Calculated properties

[TASK] interstitial H near the interface of nitrided SiO2 on 4H-SiC(11-20), site in a-SiO₂ at 1.5 Å from interface no. 2, bound to 1 N in the +1 state and to 1 Si in the -1 state (remark: one site in one model; a metastable level in HSE06; the defect moves or rebonds away from this site; the same calculation in HSE06 missed its lab check): trap energy E_T − E_V for the 0/-1 transition, with E_V of 4H-SiC = 1.23 eV
[TASK] O vacancy near where Al₂O₃ meets the (0001) face of 4H-SiC, 4.8 Å deep in a-Al₂O₃ on Si-face 4H-SiC (0001), interface 1, 4 Al neighbours (remark: one site in one model; a metastable level in HSE06; a lower structure may be missing; the same calculation in HSE06 missed its lab check): trap energy E_T − E_V for the +2/+1 transition, with E_V of 4H-SiC = 1.57 eV